Mn2Fe5Co (C2/m); PBE (remark: doubtful: it includes the strain energy of another functional's geometry); E_mix (ref. MnFe3 and MnCo3, both R-3m) -8.272 meV per atom